Calculated properties

With r2SCAN meta-GGA, we obtain for Hf2MoPd [Fm-3m] a lattice constant a of 6.584 Å.

Calculations on AlZnSbTe [R3m, No. 160] with WC (remark: doubtful: it includes the strain energy of another functional's geometry) yield a formation energy of -0.27 eV per atom.

With PET-MAD-S 1.6 (machine-learned potential), we obtain for the (001) surface of RuSe2 [Pa-3] (12.0 Å film) a surface energy of 1.06 J/m².

With BLYP, we obtain for the (010) surface plane of Ca3Mg2In2 intermetallic [Immm, No. 71] (10.0 Å thick film) a surface energy of 0.63 J/m².

Calculations on the point defect O_{N} (next to 4 Ge) in HfGe5N8 [R-3m, No. 166] (1 out of 16) with DFT-LDA (remark: doubtful: it includes the strain energy of another functional's geometry) yield a substitution energy of -1.47 eV.

Calculations on NiNa4TeO6 [P-1, No. 2] with SCAN+rVV10 yield a largest spin moment on one atom of 1.659 μB.

Calculations on the point defect Cd_{Ge} in stannite HgCu2GeS4 [I-42m, No. 121] (1 out of 4) with r2SCAN meta-GGA yield a lattice constant a of 5.502 Å, a lattice constant c of 10.70 Å, a mean distance from the doped site to its 4 nearest neighbours of 2.481 Å and a change in volume per atom of 1.816 %.

Calculations on Bi4SnSiO10 [Cm] with r2SCAN meta-GGA yield a volume of 15.1 Å³ per atom.

With DFT-LDA, we obtain for the (110) surface plane of MgScZnIn intermetallic [F-43m, No. 216] (21.6 Å thick film) a work function of 3.92 eV.

Calculations on the (010) surface plane of Al2Ge2O7 [P2_1/c, No. 14] (14.4 Å thick film) with DFT-LDA yield an electron affinity of 5.01 eV.

With HSE06 hybrid DFT, we obtain for the point defect Nb_{V} in calcium metavanadate [C2/m, No. 12] (1 out of 6) (remark: doubtful: it includes the strain energy of another functional's geometry) a substitution energy of -1.00 eV.

With PET-OMAD-S (machine-learned potential), we obtain for CaInN [P4/nmm] a volume of 17.9 Å³ per atom.

With HISS, we obtain for the (110) surface of Co2Pt [I4/mmm] (3.7 Å film) a magnetic moment of 1.61 μB per atom.

With r2SCAN meta-GGA, we obtain for Fe2NiGa intermetallic [I4/mmm, No. 139] a density of states within about 0.2 eV of the Fermi level of 0.844 states/eV per atom, a mean Fermi velocity of 3.152 10⁵ m/s, a spin polarisation near the Fermi level of -63.96 % and a largest spin moment on one atom of 2.622 μB.

With r2SCAN+D3(BJ)-ATM, we obtain for a neutral S vacancy in BaZnS2O8 [P-3] (36-atom cell) a net spin moment of the cell of 6 μB and a largest spin moment on one atom of 1.406 μB.

With r2SCAN meta-GGA, we obtain for titanium tantalum niobium germanide (TiTa2Nb3Ge3) [R3, No. 146] a density of states within about 0.4 eV of the Fermi level of 0.490 states/eV per atom, an elastic constant C11 of 164.4 GPa, an elastic constant C12 of 131.4 GPa, an elastic constant C13 of 136.8 GPa, an elastic constant C33 of 248.5 GPa and an elastic constant C44 of 63.57 GPa.

With GGA-PBEsol, we obtain for the (001) surface plane of silver nitrate [P2_12_12, No. 18] (10.2 Å thick film) a surface energy of 0.20 J/m².

Calculations on the point defect Cd_{Mg} (site 1 of 3) in SrMg6Ga2 intermetallic [P4/mmm, No. 123] (1 out of 24) with vdW-DF-cx (remark: doubtful: it includes the strain energy of another functional's geometry) yield a substitution energy of -0.37 eV.

Calculations on a neutral V vacancy in SrAgVTe3 [P21/m] (24-atom cell) with r2SCAN meta-GGA yield a density of states within about 0.4 eV of the Fermi level of 0.518 states/eV per atom, a spin polarisation near the Fermi level of 40.99 %, a net spin moment of the cell of 3.972 μB and a largest spin moment on one atom of 2.205 μB.

With HSE06 hybrid DFT, we obtain for the point defect Ge_{B} in rubidium tetracyanoborate [I4_1/a, No. 88] (1 out of 4) (remark: doubtful: the cell's symmetry or starting geometry may have kept it from a lower structure) a computed widest gap near the Fermi level of 5.245 eV, a computed gap between filled and empty levels of 1.197 eV and a largest spin moment on one atom of 0.078 μB.

With HSE06 hybrid DFT, we obtain for the (010) surface of Pb4SSe3 [C2/m] (10.7 Å film) a surface energy of 0.40 J/m².

With GGA-PBEsol, we obtain for Zr4Ta4Rh intermetallic [I4/mmm, No. 139] a density of states within about 0.4 eV of the Fermi level of 1.234 states/eV per atom and an energy of mixing from Zr8Rh and Ta8Rh in the I4/mmm structure of 159.1 meV/atom.

Calculations on barium lanthanum iron oxide (Ba2LaFe3O9) [P-3m1, No. 164] with GGA-PBEsol yield a density of states within about 0.4 eV of the Fermi level of 0.329 states/eV per atom, a spin polarisation near the Fermi level of -45.61 % and a largest spin moment on one atom of 2.741 μB.

With HSE06 hybrid DFT, we obtain for a neutral F vacancy in NbGaF6 [P312] (24-atom cell) (remark: doubtful: differences from other cells or methods may come from unequal k-meshes, smearings or other settings) a largest spin moment on one atom of 0.527 μB.